{"compound": "interstitial Pt in amorphous Pd78Cu6Si16", "system": "largest interstitial voids as initial sites, relaxed, arithmetic mean over sites", "method": "RPBE on r2SCAN geometries", "remark": "not checked against measurements; a learned potential made the glass; other atoms move most in some hops", "E_sol at the saddle point of the easiest hop, referenced to bulk Pt [eV]": 1.06}
{"compound": "gaseous ZrCl(OH)3", "system": "name: chlorotrihydroxozirconium", "method": "ωB97M-V//ωB97X-D3(BJ)", "remark": "not checked against measurements", "vertical IE [eV]": 11.08}
{"compound": "Al2Y", "space_group": "Fd-3m", "system": "antisite mixing between the sublattices, S_LRO = 0.76, versus 1 for the ordered crystal and 0 for random site occupancy", "method": "DFT-PBEsol", "root mean square deviation (RMSD) of atomic positions from the lattice sites [angstrom]": 0.21, "largest principal strain against the perfect crystal at equal volume (in any cell, uncertain by up to 2 points) [%]": 1.0}
{"compound": "B2H6(ads) on a-InGaZnO4, OH site density 6.9 /nm²", "system": "not dissociated, surface concentration 0.86E14 cm-2", "method": "r2SCAN+rVV10", "remark": "not checked against measurements; one small patch, and a learned potential made the glass; the surface is metastable, as it has a lower form; at best metastable, as a reacted form is lower in r2SCAN+rVV10", "binding energy to the surface (negative if bound) [eV]": -0.44}
{"compound": "the (112) surface of tetragonal (P42/nmc) HfO2", "system": "indexed on the primitive cell, with water at a chemical potential of -1.5 eV from a free molecule's energy at 0 K, lowest termination found", "method": "r2SCAN+rVV10", "remark": "this method missed its lab check", "surface energy [J/m²]": 1.56}
{"compound": "bcc Mo(110) roughened by 0.25 monolayer of its own atoms on random lattice sites", "system": "averaged over 2 configurations, surface cell area 112 Å²", "method": "r2SCAN + Boltzmann transport", "remark": "this method missed its lab check", "complement of the specularity parameter, 1 - p (0 for specular scattering)": 0.728, "Δρ·d per surface, thick-film limit, averaged over current directions [μΩ cm nm]": 7.67, "resistivity increase due to surface scattering times film thickness, per surface, for thick films carrying current along [001] [μΩ cm nm]": 9.07, "resistivity increase due to surface scattering times film thickness, per surface, for thick films carrying current along [1-10] [μΩ cm nm]": 6.27}
{"compound": "gas-phase reaction MnCp(CO)2(CNMe) → MnCp(CO)(CNMe) + CO", "system": "CNMe: methyl isocyanide", "method": "ωB97M-V//PBE0-D3(BJ)", "remark": "this method missed its lab check; unsure, as CCSD(T) disagrees", "reaction enthalpy for bond cleavage at 298 K [kJ mol⁻¹]": 166.8, "reaction Gibbs free energy at 298 K and 1 bar [kJ mol⁻¹]": 111, "reaction Gibbs free energy at 500 K and 1 bar [kJ mol⁻¹]": 72, "reaction Gibbs free energy at 700 K and 1 bar [kJ mol⁻¹]": 34}
{"compound": "dangling bond of Ge3≡Ge• type near the Ge(001)/GeO2 interface", "system": "0.9 Å into the Ge from interface 1, total charge +1, reaction: Ge-H + H in a bond of the channel → bare Ge + H2", "method": "HISS", "remark": "one path at one site in one model; an end point may not be fully relaxed; more than one step, with one saddle converged; not checked against measurements", "energy of the transition state with respect to a lone neutral dangling bond, a free H2 molecule and a hole at the Ge VBM [eV]": 1.21}
{"compound": "complex of one oxygen vacancy and 2 hydrogen atoms near the a-HfO2/a-InGaZnO4 interface", "system": "2.4 Å deep in a-InGaZnO4, measured from interface 1", "method": "DFT-r2SCAN", "remark": "one site in one model; includes a wider rearrangement of the stack; not checked against measurements", "EB (positive = exothermic binding) from 2 atomic H, same charge +1 on both sides of the reaction [eV]": 5.42, "EB (positive = exothermic binding) from 2 atomic H, same charge 0 on both sides of the reaction [eV]": 4.75}
{"compound": "RuAl", "space_group": "Pm-3m", "system": "Sn solute, chemical potentials bounded by the elemental phases or spontaneous vacancy formation, competing compounds not considered", "method": "DFT-r2SCAN", "remark": "this method missed its lab check; this route is in doubt", "Ru-rich equilibrium activation enthalpy of diffusion via V_Al, with its most stable site as the zero of energy [eV]": 5.57, "Q (V_Al mechanism, equilibrium, Al-rich, from the most stable site) [eV]": 8.62}
{"compound": "•Si≡O_3 centre near the Si(001)/SiO2 interface (model 2)", "system": "2.6 Å into the amorphous SiO2 from interface 1, total charge 0, reaction: Si-H + NH3 → Si-NH2 + H2", "method": "HSE06 + transition-state theory with a kT/h prefactor", "remark": "one path at one site in one model; an end point may not be fully relaxed; more than one step, with one saddle converged; not checked against measurements", "base-10 logarithm of the zero-point-corrected forward rate in s⁻¹ at 125 °C": -12.6, "base-10 logarithm of the zero-point-corrected forward rate in s⁻¹ at 400 °C": -1.9, "log10 of the backward rate constant in s⁻¹, including ZPE correction, at 125 °C": -17.1, "log10 of the backward rate constant in s⁻¹, including ZPE correction, at 400 °C": -4.6}
{"compound": "vacancy-compensated Zn-doped wurtzite Al0.67Sc0.33N (Zn on 18.8% of cation sites, vacancies on 6.25% of N sites)", "system": "zero stress, one Al23Sc16Zn9N45 special quasirandom structure (SQS)", "method": "r2SCAN+rVV10", "κ⊥ (static, perpendicular to c, fixed strain)": 9.65, "static dielectric constant along c at fixed strain": 14.70}
{"compound": "diamond (C)", "system": "Sn_C center, minimum-energy configuration at every charge state", "method": "DFT-r2SCAN", "one third of the trace of the isotropic elastic dipole tensor, Tr(P)/3, in the 0 charge state (positive if the defect expands the lattice) [eV]": 48.0}
{"compound": "SiH3SiH dissociation into SiH3 and SiH on the Si-terminated (011) surface of IrSi (lattice axes b < a < c)", "method": "optB88-vdW//rev-vdW-DF2", "remark": "not checked against measurements", "reaction energy at infinite separation of the adsorbed species [eV]": -0.72}
{"compound": "gas-phase reaction BH2(NEt2) → BH2(NHEt) + C2H4", "method": "r2SCAN-D4//PBE0-D3(BJ)", "remark": "not checked against measurements", "enthalpy of activation, ΔH‡, at T = 298 K for one step [kJ mol⁻¹]": 336.4}
{"compound": "baddeleyite (ZrO2)", "system": "Cr_Zr center, spin magnetic moments of 3 and 4 μB in charge states -1 and -2, respectively", "method": "HISS", "offset ΔQ of the potential energy curve minima for charge states -1 and -2 [amu^½ Å]": 5.92, "maximum displacement of any atom between the q = -1 and q = -2 geometries [angstrom]": 0.66}
{"compound": "dissociation of adsorbed NH3 into adsorbed NH2 and H on the Al/Sc-terminated Al3Sc(111) surface", "method": "harmonic transition-state theory on rev-vdW-DF2", "remark": "this method missed its lab check on barriers", "log10(kf/s⁻¹) at 200 °C": 0.7, "log10(kf/s⁻¹) at 300 °C": 2.6, "log10(kf/s⁻¹) at 400 °C": 4.0, "log10 of the reverse reaction rate per site in s⁻¹ at unit coverages and 300 °C": -1.2, "log10 of the probability of reaction per surface impingement from the gas at 300 °C": -4.1}
{"compound": "N_O in the TiN(001)/a-HfO2/TiN(001) stack", "system": "N = 8.6×10¹³ cm⁻², a-HfO2 site coordinated to 3 Hf, 8.6 Å from the electrode's outermost plane at interface 1", "method": "DFT-r2SCAN", "remark": "one site in one model", "defect charge state q at the Fermi level of the electrode [e]": -1, "Bader electrons gained by the electrode from the defect": -0.43, "Bader charge of the N atom [e]": -1.72, "closest-neighbor bond length of the N atom, to Hf [angstrom]": 2}
{"compound": "the gas-phase protolysis TiBr4 + HCl → TiBr3Cl + HBr", "method": "ωB97M-V//ωB97X-D3(BJ)", "Eckart tunneling correction factor for the highest transition state at 100 °C": 1.2, "Eckart tunneling correction factor for the highest transition state at 200 °C": 1.1, "Eckart tunneling correction factor for the highest transition state at 300 °C": 1.1, "Eckart tunneling correction factor for the highest transition state at 400 °C": 1}
{"compound": "theta-Al2O3", "system": "Ge_i center, most stable configuration on the diffusion path", "method": "DFT-r2SCAN", "remark": "not checked against measurements", "algebraically smallest eigenvalue of Pij, the elastic dipole tensor, in the 0 charge state (positive if the crystal expands) [eV]": 11.9, "intermediate eigenvalue of the elastic dipole tensor in charge state 0 (positive for lattice expansion) [eV]": 25.6, "largest principal value of the elastic dipole tensor in charge state 0 (positive for lattice expansion) [eV]": 48.2}
{"compound": "bond-switch-generated a-SiO2 of normal density", "system": "reaction Si-O + NH3 → Si-NH2 + H-O of one molecule with one Si-O bond, lowest identified by screening such bonds", "method": "PBE0-D3(BJ) on r2SCAN+rVV10 geometries", "remark": "the same calculation in r2SCAN+rVV10 missed its lab check on reaction energies; the glass is a bond-switching model", "ΔrE relative to the infinitely separated molecule and glass, negative if exoergic [eV]": -0.46}
{"compound": "amorphous mixed oxide of indium, gallium and zinc in the atomic proportions 2:2:1", "system": "O atom (neighbours Ga at 1.80 Å (which has 4 O), Zn at 2.06 Å (5 O), In at 2.09 Å (6 O)), pristine, quenched model 4, 1 eV broadening, energies calibrated against the measured ZnO peak", "method": "r2SCAN with a full core hole", "remark": "such values missed their lab check; a learned potential made the glass", "oxygen K-edge XAS onset (0.25 Mb cross-section threshold) [eV]": 531.63, "O K-edge XAS centroid (528–548 eV) [eV]": 538.69, "E_peak (O K-edge XAS, peak 1 of 3) [eV]": 533.9, "O K-edge XAS peak position (peak 2 of 3) [eV]": 539.3, "O K-edge absorption peak energy (3rd of 3 peaks) [eV]": 544.6}
{"compound": "CH2CC* on Ru(10-15)", "method": "rev-vdW-DF2", "nearest-neighbour C_ads–Ru_surf distance [angstrom]": 2.02, "d_max(C-C) within the adsorbate [angstrom]": 1.43, "largest C-H bond length inside the adsorbate [angstrom]": 1.10}
{"compound": "wurtzite Al0.67Sc0.33N (0001) film sandwiched between short-circuited SrO-terminated SrRuO3(001) electrodes", "system": "8 cation planes thick, ordered alloy with zigzag chains of the rarer cation, cubic perovskite SrRuO3 strained to fit the film, abrupt single-domain model, polarity named as it started, at the interface that the polarization points away from", "method": "r2SCAN+rVV10", "remark": "not checked against measurements; the electrode is strained by up to 6.2%; the film didn't stay uniform, so its phase and any polarization are only the starting ones; an electrode reconstructed", "N_contacts/A for Al(film)–Sr(electrode) [per nm²]": 8.4, "shortest contact distance between film Al and electrode Sr atoms [angstrom]": 3.02, "mean interfacial bond length between film Al and electrode Sr [angstrom]": 3.36, "N_contacts/A for Sc(film)–Sr(electrode) [per nm²]": 8.4, "shortest contact distance between film Sc and electrode Sr atoms [angstrom]": 3.02, "mean interfacial bond length between film Sc and electrode Sr [angstrom]": 3.43}